According to LAK + Landauer transport, W-decorated Σ5 (210)[001] symmetric tilt GB in face-centred cubic Cu (substituting for Cu, 3.5 solute atoms per nm²) (remark: the same calculation in r2SCAN missed its lab check on pure metals' clean boundaries; may not be converged) has a specific resistance added to the clean boundary's of 0.632 fΩ m², a specific resistance of 0.777 fΩ m², a mean electron reflection probability of 47.3 % and a Landauer conductance per area of 0.6089 ×10¹⁵ S/m².

At the r²SCAN + Landauer transport level, Cl on the Ni site at the Σ3 (112)[11̄0] symmetric tilt grain boundary of CsCl-type NiAl (2.49 solute atoms per nm²) (remark: this method missed its lab check on pure metals' clean boundaries; the solute changed the boundary's structure) shows a specific resistance added to the clean boundary's of 0.505 fΩ m², a specific resistance of 0.795 fΩ m², a mean electron reflection probability of 45.4 % and a Landauer conductance per area of 0.5714 ×10¹⁵ S/m².

According to PBEsol + Landauer transport, N at the Σ9 (221)[11̄0] symmetric tilt boundary in face-centred cubic Rh (interstitial, 1.15 solute atoms per nm²) (remark: the same calculation in r2SCAN missed its lab check on pure metals' clean boundaries; may not be converged) has a specific resistance added to the clean boundary's of 0.032 fΩ m², a specific resistance of 0.439 fΩ m², a mean electron reflection probability of 49.7 % and a Landauer conductance per area of 1.131 ×10¹⁵ S/m².

According to PBEsol + Landauer transport, Co replacing Si at a (110) twin boundary in NiSi (MnP-type) (2.94 solute atoms per nm²) (remark: the same calculation in r2SCAN missed its lab check on pure metals' clean boundaries; what a magnetic solute adds depends strongly on the functional; may not be converged) has a specific resistance added to the clean boundary's of 0.45 fΩ m², a specific resistance of 1.60 fΩ m², a mean electron reflection probability of 49.6 % and a Landauer conductance per area of 0.3105 ×10¹⁵ S/m².

According to PBEsol + Landauer transport, Ru substituting for Cu at the (101)[010] symmetric tilt grain boundary in θ-CuAl2 (1.08 solute atoms per nm²) (remark: the same calculation in r2SCAN missed its lab check on pure metals' clean boundaries; a lower structure of the clean boundary exists; may not be converged) has a specific resistance added to the clean boundary's of 0.077 fΩ m², a specific resistance of 0.715 fΩ m², a mean electron reflection probability of 42.0 % and a Landauer conductance per area of 0.5869 ×10¹⁵ S/m².

According to PBEsol + Landauer transport, interstitial C at the asymmetric 53° (12 -10 -2 3)/(-4 -6 10 13) grain boundary in hcp Ru (site ranked 117 of 123 from the most stable by a learned potential, 0.77 solute atoms per nm²) (remark: the same calculation in r2SCAN missed its lab check on pure metals' clean boundaries) has a specific resistance added to the clean boundary's of 0.016 fΩ m², a specific resistance of 0.803 fΩ m², a mean electron reflection probability (incident from the (12 -10 -2 3) grain) of 52.3 %, a mean electron reflection probability (incident from the (-4 -6 10 13) grain) of 59.5 % and a Landauer conductance per area of 0.6960 ×10¹⁵ S/m².

According to PBEsol + Landauer transport, Mn at the Σ9 (221)[1-10] symmetric tilt grain boundary in fcc Ir (substituting for Ir, 2.25 solute atoms per nm²) (remark: the same calculation in r2SCAN missed its lab check on pure metals' clean boundaries; what a magnetic solute adds depends strongly on the functional; may not be converged) has a specific resistance added to the clean boundary's of 0.086 fΩ m², a specific resistance of 0.696 fΩ m², a mean electron reflection probability of 57.9 % and a Landauer conductance per area of 0.8324 ×10¹⁵ S/m².

According to r²SCAN + Landauer transport, O at an interstitial site of the Σ9(221)[11̄0] STGB in RuAl with the CsCl structure (1.25 solute atoms per nm²) (remark: this method missed its lab check on pure metals' clean boundaries; may not be converged) has a specific resistance added to the clean boundary's of 0.147 fΩ m², a specific resistance of 0.997 fΩ m², a mean electron reflection probability of 57.9 % and a Landauer conductance per area of 0.5805 ×10¹⁵ S/m².

At the r²SCAN + Landauer transport level, Si substituting for Al at the Σ3 (112)[1-10] symmetric tilt grain boundary in L12 Al3Sc (0.61 solute atoms per nm²) (remark: this method missed its lab check on pure metals' clean boundaries; may not be converged) shows a specific resistance added to the clean boundary's of -0.010 fΩ m², a specific resistance of 1.77 fΩ m², a mean electron reflection probability of 49.9 % and a Landauer conductance per area of 0.2817 ×10¹⁵ S/m².

At the PBEsol + Landauer transport level, interstitial H at the 52.2° Σ75 asymmetric GB in bcc Mo with (3 4̄ 0)/(2 1̄1 10) planes (site ranked 2 of 210 from the most stable by a learned potential, 0.67 solute atoms per nm²) (remark: the same calculation in r2SCAN missed its lab check on pure metals' clean boundaries) shows a specific resistance added to the clean boundary's of 0.010 fΩ m², a specific resistance of 0.916 fΩ m², a mean electron reflection probability (incident from the (3 -4 0) grain) of 53.0 %, a mean electron reflection probability (incident from the (2 -11 10) grain) of 52.3 % and a Landauer conductance per area of 0.5751 ×10¹⁵ S/m².

At the PBEsol + Landauer transport level, the O interstitial at the 61.9° Σ17 (1 5̄ 5)/(7̄ 1̄ 1) asymmetric GB of CaF2-type CoSi₂ (site ranked 2 of 77 from the most stable by a learned potential, 0.99 solute atoms per nm²) (remark: the same calculation in r2SCAN missed its lab check on pure metals' clean boundaries; may depend on the cell's size; may not be converged) shows a specific resistance added to the clean boundary's of 0.16 fΩ m², a specific resistance of 3.02 fΩ m², a mean electron reflection probability (incident from the (1 -5 5) grain) of 70.9 %, a mean electron reflection probability (incident from the (-7 -1 1) grain) of 70.7 % and a Landauer conductance per area of 0.2348 ×10¹⁵ S/m².

According to PBEsol + Landauer transport, Mo substituting for Si at the asymmetric 60° grain boundary (-9 3 4)/(-5 -1 20) in C11b MoSi2 (lowest arrangement found, 3.32 antisite atoms per nm²) (remark: the same calculation in r2SCAN missed its lab check on pure metals' clean boundaries; includes any change in the boundary's own structure; sensitive to the cell, as the crystal has few channels) has a specific resistance added to the clean boundary's of 4.1 fΩ m².

According to LAK + Landauer transport, Al_Rh at the asymmetric Σ75 (3 4̄ 0)/(2 1̄1 10) GB (θ = 52.2°) in CsCl-structured RhAl (lowest arrangement found, 1.5 antisite atoms per nm²) (remark: the same calculation in r2SCAN missed its lab check on pure metals' clean boundaries; includes any change in the boundary's own structure; a lower structure may exist) has a specific resistance added to the clean boundary's of -1.57 fΩ m².

At the PBEsol + SOC + Landauer transport level, the C impurity in a Σ7 [1̄11](321) symmetric tilt boundary of BCC W (interstitial, 1.06 solute atoms per nm²) (remark: the same calculation in r2SCAN missed its lab check on pure metals' clean boundaries; may not be converged) shows a specific resistance added to the clean boundary's of 0.020 fΩ m², a specific resistance of 1.30 fΩ m², a mean electron reflection probability of 50.3 % and a Landauer conductance per area of 0.3860 ×10¹⁵ S/m².

At the r²SCAN + Landauer transport level, substitutional Ta on Ti sites at the (011) twin boundary in C54 TiSi₂ (3.53 solute atoms per nm², with a the shortest axis and c the longest) (remark: this method missed its lab check on pure metals' clean boundaries; the solute hardly binds there; the solute's site lies off the boundary plane; may not be converged) shows a specific resistance added to the clean boundary's of 0.261 fΩ m², a specific resistance of 1.09 fΩ m², a mean electron reflection probability of 39.9 % and a Landauer conductance per area of 0.3673 ×10¹⁵ S/m².